Calculated properties

According to DFT-r2SCAN, Heusler Li2CaSn has an average volume of lithium atoms by Bader partitioning of 4.0 Å3, an average volume of calcium atoms by Bader partitioning of 16.1 Å3 and an average volume of tin atoms by Bader partitioning of 58.8 Å3.
At the r2SCAN+rVV10 level, CsNa2BSe3 (space group Pmmn) shows an average volume of cesium atoms by Bader partitioning of 41.2 Å3, an average volume of sodium atoms by Bader partitioning of 9.9 Å3, an average volume of boron atoms by Bader partitioning of 8.4 Å3 and an average volume of selenium atoms by Bader partitioning of 42.4 Å3.
According to DFT-r2SCAN, Pt2SbS4 (space group I4_1/a) has an average volume of platinum atoms by Bader partitioning of 18.8 Å3, an average volume of antimony atoms by Bader partitioning of 19.0 Å3 and an average volume of sulfur atoms by Bader partitioning of 19.5 Å3.
According to DFT-r2SCAN, Sr3Mg4Pt4 (space group Immm) has an average volume of strontium atoms by Bader partitioning of 18.8 Å3, an average volume of magnesium atoms by Bader partitioning of 7.5 Å3 and an average volume of platinum atoms by Bader partitioning of 41.1 Å3.